In2PSb (space group P-4m2) by PBEsol → lattice constant a 4.377 Å, lattice constant c 6.201 Å, density 5.345 g/cm³, mean distance to the nearest neighbour 2.639 Å
Ti3Hf (space group P4/mmm), under +6.75% shear between [110] and [001] by PET-OMAD-S (machine-learned potential) → lowest optical phonon at the zone centre (negative if imaginary) 90.38 cm⁻¹
Bi2SeTe2, sheet by r2SCAN (remark: doubtful) → electron affinity 4.68 eV
4H-Ge (space group P63/mmc), under biaxial strain of +3% in the (10-10) plane, other dimensions fixed by PET-MAD-S 1.6 (machine-learned potential) → lowest optical phonon at the zone centre (negative if imaginary) 49.24 cm⁻¹
Al9CuAg2 (space group P4/mmm), (001) plane strained biaxially by +2.4% by r2SCAN → lattice constant a 4.081 Å, lattice constant c 11.76 Å, density 4.429 g/cm³, mean distance to the nearest neighbour 2.809 Å, shortest distance from Ag to its first shell of neighbours 2.869 Å, longest distance from Ag to its first shell of neighbours 2.885 Å
antifluorite Li2S (space group Fm-3m), (110) plane strained biaxially by +2.4% by revPBE+D3(BJ) → calculated smallest direct gap 4.541 eV
c-BN, under uniaxial strain of +1.5% in the [111] direction by r2SCAN → energy relative to the unstrained cell 3.821 meV/atom, uniaxial stress, positive in tension 14.29 GPa
LaAs2 (space group Cmce) by PBEsol → density 6.626 g/cm³, mean distance to the nearest neighbour 2.743 Å, lattice constant a 5.826 Å, lattice constant b 5.678 Å, lattice constant c 17.50 Å, mean distance from the As site to its first shell of neighbours 3.210 Å; vs experiment: LaAs2 (high-temperature LaAs2 type (above 750 C), C2/c): density = 6.389 g/cm³ (B2/b setting, gamma = 135.16 deg, X-ray diffraction)
ZnHgSeTe (space group Pmm2) by PBE+D3 → calculated band gap 0.00 eV
ZnSiN2 (space group R3m) by r2SCAN+rVV10 → calculated smallest direct gap 1.132 eV
Mn3SiO5 (space group C2/m) by PBE+U → largest spin moment on one atom 4.630 μB
WMoSe4, sheet by r2SCAN → calculated smallest direct gap 1.716 eV